DFT results

At the r²SCAN+rVV10, against HSE06's band edges level, C on As's site in Sr3AlAs3 in Cmce shows a deepest-level depth for C of 0.45 eV, a depth of the donor charge transition level from the CBM of 1.57 eV and an EA − EV for C of 0.45 eV.
According to a hydrogen-like model (on r²SCAN+rVV10's band mass), a carbon atom occupying an arsenic lattice site in Ca5Sn2As6 in #55 (remark: a hydrogen-like estimate) has a deepest-level depth for C of 0.01 eV and an EA − EV for C of 0.01 eV.